When CCoSc [C2/m] is calculated with r²SCAN, the nearest neighbours (Co–C) is 1.88 Å and the nearest neighbours (Sc–C) is 2.30 Å.
When As2MgSe4 [C2/m] is calculated with r²SCAN, the nearest neighbours (As–Se) is 2.61 Å and the nearest neighbours (Mg–Se) is 2.70 Å.
We ran r²SCAN on Ba2IrO12Rh3 [R3m] and found that its nearest neighbours (Ir–O) is 1.89 Å, its nearest neighbours (Rh–O) is 1.92 Å and its nearest neighbours (Ba–O) is 2.66 Å.
We ran r²SCAN on BiN3Y4 [P63/mmc] and found that its nearest neighbours (Y–N) is 2.36 Å and its nearest neighbours (Y–Bi) is 3.24 Å.
We ran r2SCAN+rVV10 on C19H11Cl2F3N4O [Cc] and found that its nearest neighbours (C–C) is 1.38 Å and its nearest neighbours (C–Cl) is 1.72 Å.
We ran r²SCAN on Ti6CrSb2 [P-62m] and found that its nearest neighbours (Ti–Cr) is 2.47 Å and its nearest neighbours (Ti–Sb) is 2.83 Å.
When Am2O5S2Ti2 [I4/mmm] is calculated with r²SCAN, the nearest neighbours (Ti–O) is 1.80 Å, the nearest neighbours (Am–O) is 2.48 Å and the nearest neighbours (Am–S) is 2.84 Å.
We ran r²SCAN on B2Fe5 [Cmmm] and found that its nearest neighbours (B–B) is 1.76 Å, its nearest neighbours (Fe–B) is 2.14 Å and its nearest neighbours (Fe–Fe) is 2.48 Å.
We ran r²SCAN on Ag3NbO4 [Pmn21] and found that its nearest neighbours (Nb–O) is 1.82 Å and its nearest neighbours (Ag–O) is 2.12 Å.
When Ca2GaNSr [P4/mmm] is calculated with r2SCAN+rVV10, the nearest neighbours (Ca–N) is 2.41 Å, the nearest neighbours (Sr–N) is 2.63 Å and the nearest neighbours (Sr–Ga) is 3.41 Å.
We ran r²SCAN on Ca3CdN2O [P4/mmm] and found that its nearest neighbours (Cd–N) is 2.06 Å, its nearest neighbours (Ca–O) is 2.28 Å and its nearest neighbours (Ca–N) is 2.47 Å.
We ran r2SCAN+rVV10 on K3PS3 [P213] and found that its nearest neighbours (P–S) is 2.14 Å and its nearest neighbours (K–S) is 3.10 Å.
We ran r²SCAN on BaGa4IrRh2 [R-3m] and found that its nearest neighbours (Ir–Ga) is 2.56 Å, its nearest neighbours (Rh–Ga) is 2.56 Å and its nearest neighbours (Ba–Ga) is 3.36 Å.
When BaSe6Ta3 [P63/mcm] is calculated with r2SCAN+rVV10, the nearest neighbours (Ta–Se) is 2.59 Å and the nearest neighbours (Ba–Se) is 3.20 Å.
We ran r2SCAN+rVV10 on ZrBi2 [I4/mcm] and found that its nearest neighbours (Bi–Bi) is 3.05 Å and its nearest neighbours (Zr–Bi) is 3.12 Å.
We ran r²SCAN on antiperovskite Fe3NRh and found that its nearest neighbours (Fe–N) is 1.92 Å and its nearest neighbours (Fe–Rh) is 2.71 Å.